Computed values

TASK gives V_O with 2 added H near the a-ZrO2/a-Al2O3 interface (distance from interface 1 into the amorphous Al2O3: 0.1 Å) (remark: one site in one model; a metastable level in HSE06; the passivant doesn't stay bonded at the defect; the defect moves or rebonds away from this site; a nearby site is lower; a lower state of another sort isn't counted; its depth differs with its charge; the same calculation in HSE06 missed its lab check) a (+3/+2) charge transition level above the a-ZrO2 VBM of 2.42 eV.